With r²SCAN on r²SCAN+rVV10 geometries, we obtain for one NO molecule in amorphous SiN:H containing 20 at.% hydrogen (modeled as Si44N62H26) (at the bottleneck of one simulation cell, in a ring of 8 Si and 8 N, centered 1.18 Å from the nearest atom of the unperturbed glass, shortest N–N contact 1.94 Å) (remark: not checked against measurements; the glass is a bond-switching model; the search can miss sites where the gas takes an electron or reacts; for the intact gas, which may also react with the glass; the gas is partly an ion, which semilocal DFT favours) an activation energy of permeability (peak of the lowest-barrier path across the glass, gas-phase reference) of 1.59 eV and a diffusion activation energy ED (maximum along the most favourable pathway through the glass, measured from the most stable site) of 1.46 eV.
With rev-vdW-DF2 on r²SCAN+rVV10 geometries, we obtain for one NH3 molecule in amorphous hydrogenated silicon carbonitride (a-SiCN:H) containing 39 at.% hydrogen (Si36N22C28H54 model) (at one supercell's bottleneck, with a closest H–H contact of 1.65 Å and its centre 1.88 Å from the nearest atom of the empty host) (remark: not checked against measurements; the glass is a bond-switching model; a lower path may be missing) an activation energy of permeability (peak of the lowest-barrier path across the glass, gas-phase reference) of 0.25 eV and a diffusion activation energy ED (maximum along the most favourable pathway through the glass, measured from the most stable site) of 1.28 eV.
With r²SCAN on r²SCAN+rVV10 geometries, we obtain for one Ne atom in amorphous HfO2 (at one cell's bottleneck, in a ring of 4 Hf and 4 O atoms, centred 1.47 Å from the nearest atom of the undisturbed glass, closest contact Ne to O 2.12 Å) (remark: not checked against measurements; a learned potential made the glass; bonds of the glass change) an activation energy of permeability (peak of the lowest-barrier path across the glass, gas-phase reference) of 3.05 eV and a diffusion activation energy ED (maximum along the most favourable pathway through the glass, measured from the most stable site) of 2.85 eV.
With r²SCAN+rVV10, we obtain for one H2 molecule in non-crystalline Al2SiO5 (closest guest–host pair H···O at 2.24 Å, in one cell's bottleneck, bounded by a ring of 3 Al, 3 Si and 6 O and centred 1.82 Å from the nearest atom of the glass without the guest) (remark: not checked against measurements; a learned potential made the glass; bonds of the glass change) an activation energy of permeability (peak of the lowest-barrier path across the glass, gas-phase reference) of 1.09 eV, a diffusion activation energy ED (maximum along the most favourable pathway through the glass, measured from the most stable site) of 1.29 eV and a zero-point energy correction to the permeation barrier of 0.16 eV.
Calculations on one NO molecule in phosphosilicate glass (PSG) with P:Si = 1:8 (Si32P4O74 model) (one cell's permeation bottleneck, inside a 12 Si/1 P/13 O ring, center 2.22 Å from the nearest original glass atom position, tightest contact 2.51 Å from O to O) with rev-vdW-DF2 on r²SCAN+rVV10 geometries (remark: not checked against measurements; the glass is a bond-switching model; the search can miss sites where the gas takes an electron or reacts) yield an activation energy of permeability (peak of the lowest-barrier path across the glass, gas-phase reference) of 0.74 eV and a diffusion activation energy ED (maximum along the most favourable pathway through the glass, measured from the most stable site) of 1.05 eV.
Calculations on one CO molecule in porous organosilica glass (SiCOH) with Me/Si = 2/3 (simulation cell: Si27C18O45H54) (bottleneck geometry for a single cell: centre to nearest atom of the empty glass 3.24 Å, shortest guest–glass separation C···H 2.95 Å) with rev-vdW-DF2 on r²SCAN+rVV10 geometries (remark: not checked against measurements; the glass is a bond-switching model; what the saddle joins is unconfirmed; a lower path may be missing; the top is approximate, as no saddle converged) yield an activation energy of permeability (peak of the lowest-barrier path across the glass, gas-phase reference) of -0.18 eV and a diffusion activation energy ED (maximum along the most favourable pathway through the glass, measured from the most stable site) of 0.05 eV.
With rev-vdW-DF2 on r²SCAN+rVV10 geometries, we obtain for one H2O molecule in non-crystalline Si2N2O (bottleneck geometry for a single cell: centre to nearest atom of the empty glass 1.94 Å, shortest guest–glass separation H···O 1.62 Å) (remark: not checked against measurements; a learned potential made the glass; for the intact gas, which may also react with the glass; the gas reacts beyond the saddle) an activation energy of permeability (peak of the lowest-barrier path across the glass, gas-phase reference) of 2.27 eV and a diffusion activation energy ED (maximum along the most favourable pathway through the glass, measured from the most stable site) of 2.84 eV.
Calculations on one CO molecule in densified a-SiO2 (closest guest–host pair C···O at 2.41 Å, in one cell's bottleneck, bounded by a ring of 7 Si plus 7 O and centred 2.03 Å from the nearest atom of the glass without the guest) with r²SCAN on r²SCAN+rVV10 geometries (remark: not checked against measurements; the glass is a bond-switching model) yield an activation energy of permeability (peak of the lowest-barrier path across the glass, gas-phase reference) of 2.16 eV and a diffusion activation energy ED (maximum along the most favourable pathway through the glass, measured from the most stable site) of 1.96 eV.
Calculations on one Ar atom in a-Si:H with C_H = 10 at.% (simulation cell: H12Si108) (bottleneck of one supercell, 12-atom Si ring, centered 1.52 Å from the nearest atom of the pristine host, shortest guest–host distance 2.39 Å for Ar···H) with r²SCAN on r²SCAN+rVV10 geometries (remark: not checked against measurements; a learned potential made the glass; bonds of the glass change) yield an activation energy of permeability (peak of the lowest-barrier path across the glass, gas-phase reference) of 4.66 eV and a diffusion activation energy ED (maximum along the most favourable pathway through the glass, measured from the most stable site) of 4.57 eV.
Calculations on one Xe atom in a-C:H with 36 at.% H (modeled as C96H54) (bottleneck geometry for a single cell: centre to nearest atom of the empty glass 1.63 Å, shortest guest–glass separation Xe···H 2.22 Å) with r²SCAN+rVV10 (remark: not checked against measurements; the glass is a bond-switching model) yield an activation energy of permeability (peak of the lowest-barrier path across the glass, gas-phase reference) of 3.67 eV, a diffusion activation energy ED (maximum along the most favourable pathway through the glass, measured from the most stable site) of 4.13 eV and a zero-point energy correction to the permeation barrier of 0.02 eV.
With r²SCAN+rVV10, we obtain for one NH3 molecule in organosilicate glass (SiCOH) with one methyl group to each Si (modelled as Si22C22O33H66) (at one cell's bottleneck, centred 2.1 Å from the nearest atom of the undisturbed glass, closest contact H to H 2.14 Å) (remark: not checked against measurements; the glass is a bond-switching model; the gas only turns or shifts at the saddle; one of the path's saddles is unconfirmed, so the barrier may be too low; a lower path may be missing) an activation energy of permeability (peak of the lowest-barrier path across the glass, gas-phase reference) of -0.04 eV, a diffusion activation energy ED (maximum along the most favourable pathway through the glass, measured from the most stable site) of 0.39 eV and a zero-point energy correction to the permeation barrier of 0.07 eV.
With PBE0-D3(BJ) on r²SCAN+rVV10 geometries, we obtain for one Xe atom in a-SiOCN (11 at.% H, Si40O40N18C10H14 supercell) (bottleneck in one cell, ring of 8 Si + 1 C + 2 N + 5 O, center 2.14 Å from the closest atom of the pristine glass, closest contact d(Xe–H) = 2.49 Å) (remark: not checked against measurements; the glass is a bond-switching model) an activation energy of permeability (peak of the lowest-barrier path across the glass, gas-phase reference) of 1.37 eV and a diffusion activation energy ED (maximum along the most favourable pathway through the glass, measured from the most stable site) of 1.63 eV.
With PBE0-D3(BJ) on r²SCAN+rVV10 geometries, we obtain for one He atom in Si36F8O68 model of FSG (SiOF) containing 7 atom % F (closest guest–host pair He···O at 2.52 Å, in one cell's bottleneck, bounded by a ring of 8 Si plus 8 O and centred 2.41 Å from the nearest atom of the glass without the guest) (remark: not checked against measurements; the glass is a bond-switching model) an activation energy of permeability (peak of the lowest-barrier path across the glass, gas-phase reference) of 0.07 eV and a diffusion activation energy ED (maximum along the most favourable pathway through the glass, measured from the most stable site) of 0.11 eV.
Calculations on one CH4 molecule in amorphous SiO2 with one OH group per six Si atoms (Si36O75H6 model) (closest guest–host pair H···O at 2.11 Å, in one cell's bottleneck, bounded by a ring of 12 Si plus 12 O and centred 2.35 Å from the nearest atom of the glass without the guest) with r²SCAN on r²SCAN+rVV10 geometries (remark: not checked against measurements; the glass is a bond-switching model) yield an activation energy of permeability (peak of the lowest-barrier path across the glass, gas-phase reference) of 0.89 eV and a diffusion activation energy ED (maximum along the most favourable pathway through the glass, measured from the most stable site) of 1.01 eV.
Calculations on one He atom in non-crystalline TiO2 (closest guest–host pair He···O at 2.04 Å, in one cell's bottleneck, bounded by a ring of 5 Ti plus 5 O and centred 1.73 Å from the nearest atom of the glass without the guest) with rev-vdW-DF2 on r²SCAN+rVV10 geometries (remark: not checked against measurements; a learned potential made the glass) yield an activation energy of permeability (peak of the lowest-barrier path across the glass, gas-phase reference) of 1.28 eV and a diffusion activation energy ED (maximum along the most favourable pathway through the glass, measured from the most stable site) of 1.12 eV.
Calculations on one He atom in non-crystalline HfSiO4 (closest guest–host pair He···O at 2.39 Å, in one cell's bottleneck, bounded by a ring of 2 Hf, 3 Si and 5 O and centred 2.28 Å from the nearest atom of the glass without the guest) with PBE0-D3(BJ) on r²SCAN+rVV10 geometries (remark: not checked against measurements; a learned potential made the glass) yield an activation energy of permeability (peak of the lowest-barrier path across the glass, gas-phase reference) of 0.24 eV and a diffusion activation energy ED (maximum along the most favourable pathway through the glass, measured from the most stable site) of 0.30 eV.
Calculations on one He atom in non-crystalline Al2O3 (closest guest–host pair He···O at 2.06 Å, in one cell's bottleneck, bounded by a ring of 6 Al plus 6 O and centred 1.7 Å from the nearest atom of the glass without the guest) with r²SCAN on r²SCAN+rVV10 geometries (remark: not checked against measurements; a learned potential made the glass) yield an activation energy of permeability (peak of the lowest-barrier path across the glass, gas-phase reference) of 1.44 eV and a diffusion activation energy ED (maximum along the most favourable pathway through the glass, measured from the most stable site) of 1.16 eV.
With rev-vdW-DF2 on r²SCAN+rVV10 geometries, we obtain for one NO molecule in amorphous hydrogenated silicon carbonitride (a-SiCN:H) containing 21 at.% hydrogen (Si46N32C26H28 model) (bottleneck geometry for a single cell: centre to nearest atom of the empty glass 1.83 Å, shortest guest–glass separation O···H 1.93 Å) (remark: not checked against measurements; the glass is a bond-switching model; the search can miss sites where the gas takes an electron or reacts; for the intact gas, which may also react with the glass; the gas reacts beyond the saddle) an activation energy of permeability (peak of the lowest-barrier path across the glass, gas-phase reference) of 0.93 eV and a diffusion activation energy ED (maximum along the most favourable pathway through the glass, measured from the most stable site) of 1.30 eV.
With PBE0-D3(BJ) on r²SCAN+rVV10 geometries, we obtain for one Kr atom in borophosphosilicate glass (Si28B6P4O75, B:P:Si = 3:2:14) (one cell's bottleneck, 5 Si/1 B/1 P/7 O ring, center 2.05 Å from nearest pristine-glass atom, min. contact 2.66 Å (Kr–O)) (remark: not checked against measurements; the glass is a bond-switching model) an activation energy of permeability (peak of the lowest-barrier path across the glass, gas-phase reference) of 1.63 eV and a diffusion activation energy ED (maximum along the most favourable pathway through the glass, measured from the most stable site) of 1.75 eV.
With r²SCAN+rVV10, we obtain for one H2O molecule in organosilicate glass (SiCOH) with 25% of its bridges as Si-CH2-Si (Si32C16O48H32 model) (bottleneck geometry for a single cell: centre to nearest atom of the empty glass 1.75 Å, shortest guest–glass separation H···O 1.89 Å) (remark: not checked against measurements; the glass is a bond-switching model) an activation energy of permeability (peak of the lowest-barrier path across the glass, gas-phase reference) of -0.19 eV, a diffusion activation energy ED (maximum along the most favourable pathway through the glass, measured from the most stable site) of 0.40 eV and a zero-point energy correction to the permeation barrier of 0.08 eV.
Calculations on one Ne atom in non-crystalline ZrO2 (closest guest–host pair Ne···O at 2.28 Å, in one cell's bottleneck, bounded by a ring of 4 Zr plus 4 O and centred 0.75 Å from the nearest atom of the glass without the guest) with PBE0-D3(BJ) on r²SCAN+rVV10 geometries (remark: not checked against measurements; a learned potential made the glass; bonds of the glass change) yield an activation energy of permeability (peak of the lowest-barrier path across the glass, gas-phase reference) of 3.03 eV and a diffusion activation energy ED (maximum along the most favourable pathway through the glass, measured from the most stable site) of 2.54 eV.
With rev-vdW-DF2 on r²SCAN+rVV10 geometries, we obtain for one N2 molecule in OSG (SiCOH) with one methyl group per three Si atoms (modeled as Si30C10O55H30) (remark: not checked against measurements; the glass is a bond-switching model; in some cells what the saddle joins is unconfirmed, or the top is approximate, as no saddle converged, or the barrier is only a lower bound for its path) a 5-cell median of the bottleneck energy on the easiest permeation path through the glass, relative to the permeant in vacuum of 0.49 eV.
Calculations on one N2 molecule in non-crystalline Ta2O5 (closest guest–host pair N···O at 2.41 Å, in one cell's bottleneck, bounded by a ring of 5 Ta plus 5 O and centred 1.31 Å from the nearest atom of the glass without the guest) with PBE0-D3(BJ) on r²SCAN+rVV10 geometries (remark: not checked against measurements; a learned potential made the glass; bonds of the glass change) yield an activation energy of permeability (peak of the lowest-barrier path across the glass, gas-phase reference) of 3.68 eV and a diffusion activation energy ED (maximum along the most favourable pathway through the glass, measured from the most stable site) of 4.04 eV.
Calculations on one CO molecule in amorphous SiBCN with 8% H (modelled as Si28B24N54C8H10) (at one cell's bottleneck, in a ring of 7 Si, 2 B and 9 N atoms, centred 1.65 Å from the nearest atom of the undisturbed glass, closest contact C to H 1.93 Å) with r²SCAN on r²SCAN+rVV10 geometries (remark: not checked against measurements; the glass is a bond-switching model; for the intact gas, which may also react with the glass) yield an activation energy of permeability (peak of the lowest-barrier path across the glass, gas-phase reference) of 0.82 eV and a diffusion activation energy ED (maximum along the most favourable pathway through the glass, measured from the most stable site) of 0.98 eV.